Computed values

According to DFT-r2SCAN, ruthenium (Ru) (Fm-3m) (under [111] uniaxial compressive stress) has a stiffness of the softest long-wavelength acoustic wave (at 4% compressive strain) of 118.2 GPa.

At the DFT-r2SCAN level, calcium oxide (CaO) (Fm-3m) (under uniaxial tension along [111], all other stress components relaxed) shows a stiffness of the softest long-wavelength acoustic wave (at 15% tensile strain) of 15.9 GPa and a stiffness of the softest long-wavelength acoustic wave (at 17.5% tensile strain) of 5.3 GPa.